crystal, system, theory, result
first-order saddle point on the gas-phase ligand-exchange pathway from WO(CH3)3Cl + Al(CH3)3 to WO(CH3)4 + Al(CH3)2Cl, on the singlet potential energy surface, ωB97X-D3(BJ), bond-forming Al···Cl distance 3.31 Å; Mayer bond order of the developing aluminum–chlorine bond 0.05
TS for the abstraction AlCl3 + GeH3 → AlCl2 + GeH3Cl in the gas phase, doublet-state reaction, ωB97X-D3(BJ), distance between the Al and Cl atoms of the bond being broken 2.21 Å; Mayer bond order of the breaking Al–Cl bond 0.91; bond-forming Ge···Cl distance 2.48 Å; Mayer bond order of the developing germanium–chlorine bond 0.46
exit-channel complex of the protolysis AlCl3(g) + HBr(g) → AlBrCl2(g) + HCl(g), spin singlet, ωB97X-D3(BJ), d(Al–Cl) for the bond broken by the reaction 2.50 Å; bond order (Mayer) of the Al–Cl bond broken on going from reactants to products 0.42; d(H–Br) for the bond broken by the reaction 2.87 Å; bond order (Mayer) of the H–Br bond broken on going from reactants to products 0.00; separation of the aluminum and bromine atoms between which the reaction forms a bond 2.26 Å; Mayer bond order of the new Al–Br bond made by the reaction 1.15
the gas-phase protolysis Al(CH3O)Cl2 + CH3OH → Al(CH3O)2Cl + HCl, -, ωB97X-D3(BJ), first reactant's reacting Al–Cl bond length 2.08 Å; Al–Cl Mayer bond order in the first reactant (reacting bond) 1.22; Hirshfeld charge of Al in the first reactant 0.60 e; d(H–O) of the reacting bond in the second reactant 0.96 Å; Mayer bond index for the H-O bond that reacts in the second reactant 0.98
the reactant complex of the gas-phase ligand exchange Al(C2H5)Cl2 + Zn(C2H5)2 → Al(C2H5)2Cl + Zn(C2H5)Cl, singlet, ωB97X-D3(BJ), d(Al–Cl) for the bond broken by the reaction 2.14 Å; bond order (Mayer) of the Al–Cl bond broken on going from reactants to products 1.03; d(Zn–C) for the bond broken by the reaction 1.98 Å; bond order (Mayer) of the Zn–C bond broken on going from reactants to products 0.90; separation of the aluminum and carbon atoms between which the reaction forms a bond 3.08 Å; Mayer bond order of the new Al–C bond made by the reaction 0.03
"gas-phase ligand-exchange intermediate (reactants Zr(CH3)2Cl2 + Al(CH3)3, products Zr(CH3)3Cl + Al(CH3)2Cl)", "singlet state, old and new bonds both present", ωB97X-D3(BJ), separation of the aluminum and chlorine atoms between which the reaction forms a bond 2.28 Å; Mayer bond order of the new Al–Cl bond made by the reaction 0.65